First-principles data

We ran RPBE on r2SCAN+rVV10 geometries on one Ag atom on unsupported monolayer h-BN with a hole formed by removing one N and its three neighbours, its 6 rim atoms each bonded to one H (remark: the same calculation in r2SCAN+rVV10 missed its lab check) and found that its binding energy at the most stable site, relative to the free atom (positive = bound) is -0.22 eV, its E_TS (through-sheet penetration, free atom = 0) is 1.63 eV, its energy at the global minimum site vs. adatom on the pristine sheet is 0.00 eV and its energy relative to an adatom on the pristine sheet at the transition state for passing through is 1.41 eV.
We ran r2SCAN+rVV10 on one chromium atom on an unsupported, defect-free monolayer of 1H-MoSe2 (remark: this method missed its lab check) and found that its binding energy at the most stable site, relative to the free atom (positive = bound) is 1.15 eV, its E_TS (through-sheet penetration, free atom = 0) is 0.71 eV, its E_f at the lowest-energy site (μ_Cr = bulk Cr) is 2.59 eV and its transition-state energy for passing through the sheet, relative to bulk Cr is 4.46 eV.
When the C-C pair (interstitial C) in CuAl2 [I4/mcm] (θ phase structure, 96-site supercell, 3.21 Å apart, sharing 2 host neighbours, each C beside 5 Al) is calculated with r2SCAN (remark: not checked against measurements), the binding energy of the complex (positive if association is favoured) is 0.517 eV.
When one aluminum atom on free-standing graphene with a single carbon vacancy whose 3 rim atoms are replaced by nitrogen is calculated with RPBE on r2SCAN+rVV10 geometries (remark: the same calculation in r2SCAN+rVV10 missed its lab check), the binding energy at the most stable site, relative to the free atom (positive = bound) is 4.78 eV, the E_TS (through-sheet penetration, free atom = 0) is -2.71 eV, the energy at the global minimum site vs. adatom on the pristine sheet is -4.13 eV and the energy relative to an adatom on the pristine sheet at the transition state for passing through is -2.06 eV.
We ran rev-vdW-DF2 on r2SCAN+rVV10 geometries on one In adatom on free-standing monolayer 1H-MoS2 with one Mo replaced by Nb (remark: the same calculation in r2SCAN+rVV10 missed its lab check) and found that its binding energy at the most stable site, relative to the free atom (positive = bound) is 3.18 eV, its E_TS (through-sheet penetration, free atom = 0) is 4.93 eV, its energy at the global minimum site vs. adatom on the pristine sheet is -1.91 eV and its energy relative to an adatom on the pristine sheet at the transition state for passing through is 6.20 eV.
When one Li atom on a free-standing trigonal-prismatic (1H) WS2 monolayer lacking one S atom in the upper face and the S atom directly beneath it is calculated with r2SCAN+rVV10 (remark: this method missed its lab check), the binding energy at the most stable site, relative to the free atom (positive = bound) is 2.38 eV, the E_f at the lowest-energy site (μ_Li = bulk Li) is -0.76 eV and the energy at the global minimum site vs. adatom on the pristine sheet is -0.93 eV.
When one Fe atom on free-standing monolayer 1H-WSe2 with two neighbouring Se vacancies in the upper face is calculated with RPBE on r2SCAN+rVV10 geometries (remark: the same calculation in r2SCAN+rVV10 missed its lab check), the binding energy at the most stable site, relative to the free atom (positive = bound) is 3.36 eV, the E_TS (through-sheet penetration, free atom = 0) is -0.68 eV, the energy at the global minimum site vs. adatom on the pristine sheet is -2.53 eV and the energy relative to an adatom on the pristine sheet at the transition state for passing through is 0.15 eV.
When the C_i–P_Cu defect pair in Cu [Fm-3m] (periodic simulation cell of 108 sites) is calculated with RPBE on rescaled r2SCAN geometries (remark: not checked against measurements), the E_b of the most stable configuration found (E_b > 0 for attraction) is 0.334 eV.
We ran r2SCAN+rVV10 on rev-vdW-DF2 geometries on single Re atom on unsupported 1H-phase TaS2 monolayer with one Ta atom removed (remark: this method missed its lab check; a second code binds it more weakly; noisy, as this method makes the sheet falsely magnetic) and found that its binding energy at the most stable site, relative to the free atom (positive = bound) is 12.84 eV.
When one Ti atom on free-standing monolayer h-BN with a six-atom hole (one ring) is calculated with RPBE on r2SCAN+rVV10 geometries (remark: the same calculation in r2SCAN+rVV10 missed its lab check), the binding energy at the most stable site, relative to the free atom (positive = bound) is 6.42 eV and the energy at the global minimum site vs. adatom on the pristine sheet is -6.05 eV.
We ran HSE06+rVV10 on r2SCAN+rVV10 geometries on one ruthenium atom on free-standing graphene with a single carbon vacancy whose 3 rim atoms are replaced by nitrogen (remark: the same calculation in r2SCAN+rVV10 missed its lab check) and found that its binding energy at the most stable site, relative to the free atom (positive = bound) is 4.65 eV, its E_TS (through-sheet penetration, free atom = 0) is -1.21 eV, its energy at the global minimum site vs. adatom on the pristine sheet is -3.29 eV and its energy relative to an adatom on the pristine sheet at the transition state for passing through is 0.14 eV.
When one platinum atom on free-standing graphene with a single carbon vacancy whose 3 rim atoms are replaced by nitrogen is calculated with rev-vdW-DF2 on r2SCAN+rVV10 geometries (remark: the same calculation in r2SCAN+rVV10 missed its lab check), the binding energy at the most stable site, relative to the free atom (positive = bound) is 3.17 eV, the E_TS (through-sheet penetration, free atom = 0) is -1.02 eV, the energy at the global minimum site vs. adatom on the pristine sheet is -1.31 eV and the energy relative to an adatom on the pristine sheet at the transition state for passing through is 0.83 eV.
We ran r2SCAN+rVV10 on Na adatom on free-standing graphene with a 21.8° tilt grain boundary of pentagon-heptagon pairs (remark: this method missed its lab check) and found that its binding energy at the most stable site, relative to the free atom (positive = bound) is 1.42 eV, its E_TS (through-sheet penetration, free atom = 0) is 8.51 eV, its E_f at the lowest-energy site (μ_Na = bulk Na) is -0.29 eV, its transition-state energy for passing through the sheet, relative to bulk Na is 9.65 eV, its energy at the global minimum site vs. adatom on the pristine sheet is -0.50 eV and its energy relative to an adatom on the pristine sheet at the transition state for passing through is 9.44 eV.
When Ag/1H-TaS2 monolayer with one upper-face S monovacancy (one Ag atom, no substrate) is calculated with RPBE on rev-vdW-DF2 geometries (remark: the same calculation in r2SCAN+rVV10 missed its lab check), the binding energy at the most stable site, relative to the free atom (positive = bound) is 1.79 eV, the E_TS (through-sheet penetration, free atom = 0) is 1.89 eV, the energy at the global minimum site vs. adatom on the pristine sheet is -0.43 eV and the energy relative to an adatom on the pristine sheet at the transition state for passing through is 3.24 eV.
When single Mn atom on unsupported 1H-phase TaS2 monolayer with one Ta atom removed is calculated with r2SCAN+rVV10 on rev-vdW-DF2 geometries (remark: this method missed its lab check; noisy, as this method makes the sheet falsely magnetic), the binding energy at the most stable site, relative to the free atom (positive = bound) is 7.41 eV and the energy at the global minimum site vs. adatom on the pristine sheet is -4.06 eV.
When Bi adatom on free-standing graphene with a 21.8° tilt grain boundary of pentagon-heptagon pairs is calculated with r2SCAN+rVV10 (remark: this method missed its lab check), the binding energy at the most stable site, relative to the free atom (positive = bound) is 0.19 eV, the E_TS (through-sheet penetration, free atom = 0) is 10.24 eV, the E_f at the lowest-energy site (μ_Bi = bulk Bi) is 2.35 eV, the transition-state energy for passing through the sheet, relative to bulk Bi is 12.79 eV, the energy at the global minimum site vs. adatom on the pristine sheet is -0.02 eV and the energy relative to an adatom on the pristine sheet at the transition state for passing through is 10.42 eV.